First-principles data

At the ωB97M(2) with measured sublimation enthalpies level, the reaction 3 WOF4(g) + 1/2 chd(g) → W(s) + 2 WF6(g) + 3 CO(g) + 2 H2(g) (chd: 1,3-cyclohexadiene) (remark: the same calculation in ωB97M-V missed its lab check) shows a ΔH_rxn(298 K) of 4.72 eV.
According to ωB97M(2) with measured sublimation enthalpies, the reaction Cu(P(CH3)3)Cp(g) + 1/3 NH3(g) → Cu(s) + CpH(g) + P(CH3)3(g) + 1/6 N2(g) (remark: the same calculation in ωB97M-V missed its lab check) has a ΔH_rxn(298 K) of 0.46 eV.
According to ωB97M(2) with measured sublimation enthalpies and rev-vdW-DF2's formation energy of the solid, the reaction Sc(Me-amd)3(g) + SiHCl3(g) → ScSi(s) + 4 C2H2(g) + 4 HCN(g) + 13/2 H2(g) + N2(g) + 3 HCl(g) (Me-amd: N,N'-dimethylacetamidinate) (remark: the same calculation in ωB97M-V missed its lab check) has a ΔH_rxn(298 K) of 19.59 eV.
At the ωB97M-V with measured sublimation enthalpies level, the reaction Ru(C6H6)(chd)(g) + 3/2 HCHO(g) → Ru(s) + C6H6(g) + 3 C2H2(g) + 3/2 CO(g) + 5/2 H2(g) (chd: 1,3-cyclohexadiene) (remark: this method missed its lab check) shows a ΔH_rxn(298 K) of 5.11 eV.
At the ωB97M-V with measured sublimation enthalpies and rev-vdW-DF2's formation energy of the solid level, the reaction 5 Ti(CH3)2Cp2(g) + 9 SiH2Cl2(g) → Ti5Si3(s) + 10 CpH(g) + 6 SiHCl3(g) + 10/3 CH3CH2CH3(g) + 8/3 H2(g) (remark: this method missed its lab check) shows a ΔH_rxn(298 K) of -2.08 eV.
According to CCSD(T) with measured sublimation enthalpies and rev-vdW-DF2's formation energy of the solid, the reaction TiCpCl3(g) + 7/2 SiH4(g) → TiSi2(s) + 3/2 SiCl2(g) + 5/2 C2H2(g) + 7 H2(g) has a ΔH_rxn(298 K) of 6.84 eV.
According to CCSD(T) with measured sublimation enthalpies and rev-vdW-DF2's formation energy of the solid, the reaction of gaseous W(C₆H₆)₂ with 2 SiH₄(g) to give solid WSi₂, 6 C₂H₂(g) and 4 H₂(g) has a ΔH_rxn(298 K) of 8.74 eV.
According to ωB97M(2) with measured sublimation enthalpies, the reaction NiCl2(g) + SiH4(g) → Ni(s) + SiCl2(g) + 2 H2(g) (remark: the same calculation in ωB97M-V missed its lab check) has a ΔH_rxn(298 K) of -1.07 eV.
At the ωB97M-V with measured sublimation enthalpies level, the reaction Ir(hfac)(CO)2(g) + HCOOH(g) → Ir(s) + 2 CF3CHO(g) + 4 CO(g) + 1/2 H2(g) (hfac: hexafluoroacetylacetonate) (remark: this method missed its lab check) shows a ΔH_rxn(298 K) of 2.76 eV.
According to ωB97M(2) with measured sublimation enthalpies, the reaction Pt(CH3)2(CO)2(g) + 3 O3(g) → Pt(s) + 5/2 CO2(g) + 3 O2(g) + 3/2 CH4(g) (remark: the same calculation in ωB97M-V missed its lab check) has a ΔH_rxn(298 K) of -14.29 eV.
According to ωB97M-V with measured sublimation enthalpies and rev-vdW-DF2's formation energy of the solid, the reaction Cu(hfac)(cod)(g) + 1/2 [AlI3]2(g) + 10 H2(g) → CuAl(s) + cod(g) + CH3CCH(g) + C2H4(g) + 2 H2O(g) + 6 HF(g) + 3 HI(g) (cod: 1,5-cyclooctadiene, hfac: hexafluoroacetylacetonate) (remark: this method missed its lab check) has a ΔH_rxn(298 K) of 0.35 eV.
At the CCSD(T) with measured sublimation enthalpies and rev-vdW-DF2's formation energy of the solid level, the reaction Cu(P(CH3)3)(acac)(g) + 3 AlH3(N(CH3)3)(g) → CuAl2(s) + AlH2(acac)(g) + 3 N(CH3)3(g) + P(CH3)3(g) + 7/2 H2(g) (acac: acetylacetonate) shows a ΔH_rxn(298 K) of -1.36 eV.
At the ωB97M(2) with measured sublimation enthalpies level, the reaction Co(Me-amd)2(g) + 8/3 O3(g) → Co(s) + 4 CO2(g) + 4 HCN(g) + 7 H2(g) (Me-amd: N,N'-dimethylacetamidinate) (remark: the same calculation in ωB97M-V missed its lab check) shows a ΔH_rxn(298 K) of -16.71 eV.
At the ωB97M(2) with measured sublimation enthalpies and rev-vdW-DF2's formation energy of the solid level, the reaction Mo((CH3)3CN)2(N(CH3)2)2(g) + 2 SiH2I2(g) → MoSi2(s) + 2 CH3C(CH2)CH3(g) + 2 CH3NCH2(g) + 4 H2(g) + 2 I2(g) + N2(g) (remark: the same calculation in ωB97M-V missed its lab check) shows a ΔH_rxn(298 K) of 3.80 eV.
According to CCSD(T) with measured sublimation enthalpies, the reaction MoO2(acac)2(g) + H2(g) → Mo(s) + 6 CO(g) + 4 CH4(g) (acac: acetylacetonate) has a ΔH_rxn(298 K) of 2.41 eV.
At the CCSD(T) with measured sublimation enthalpies and rev-vdW-DF2's formation energy of the solid level, the reaction 3 Al(CH3CH(CH2)CH3)3(g) + RhF6(g) → RhAl(s) + 2 AlF3(g) + 9 CH3C(CH2)CH3(g) + 9/2 H2(g) shows a ΔH_rxn(298 K) of -15.05 eV.
According to ωB97M-V with measured sublimation enthalpies, the reaction Rh(EtCp)(CO)2(g) + 0.1786 CH3CH2OH(g) → Rh(s) + 5/7 cyclo[C(CHCH3)CHCHCHCH](g) + 2.179 CH2CO(g) (remark: this method missed its lab check) has a ΔH_rxn(298 K) of 2.34 eV.
According to ωB97M(2) with measured sublimation enthalpies and rev-vdW-DF2's formation energy of the solid, the reaction Co(iPr-amd)2(g) + 4 SiH3Cl(g) → CoSi2(s) + 2 HiPr-amd(g) + 2 SiCl2(g) + 5 H2(g) (HiPr-amd: N,N'-diisopropylacetamidine, iPr-amd: N,N'-diisopropylacetamidinate) (remark: the same calculation in ωB97M-V missed its lab check) has a ΔH_rxn(298 K) of 0.18 eV.
At the ωB97M(2) with measured sublimation enthalpies and rev-vdW-DF2's formation energy of the solid level, the reaction Ti(N(CH3)2)3Cp(g) + 13 AlH(CH3)2(g) → Al3Ti(s) + Al(CH3)2Cp(g) + 9 Al(CH3)3(g) + 3 HCN(g) + 19/2 H2(g) (remark: the same calculation in ωB97M-V missed its lab check) shows a ΔH_rxn(298 K) of -0.86 eV.
At the ωB97M-V with measured sublimation enthalpies and rev-vdW-DF2's formation energy of the solid level, the reaction Ni(acac)2(g) + 3 SiH2I2(g) → NiSi(s) + 2 SiI3OC(CH3)(CHC(CH3)(O))(g) + 3 H2(g) (acac: acetylacetonate) (remark: this method missed its lab check) shows a ΔH_rxn(298 K) of -2.77 eV.